DFT results

Crystal  Space group  System  Theory  Remark  Formation enthalpy [eV atom⁻¹]  lab value
PdGe (palladium monogermanide)  P6$_{3}$/mmc, no. 194  wurtzite-type initial configuration  PBE  -  -0.12  -
Mg$_{3}$Cd$_{3}$SSe$_{5}$  P3m1, no. 156  -  SevenNet-l3i5+D3(BJ) (machine-learned potential)  -  -0.91  -
rock-salt aluminium phosphide  -  -  PET-OMat-S (machine-learned potential)  -  -0.34  AlP (F-43m): formation enthalpy = -39.8 kcal/mol (298 K)
GaInY$_{2}$O$_{6}$  P$\bar{6}$m2, no. 187  -  SCAN  doubtful: it includes the strain energy of another functional's geometry  -2.96  -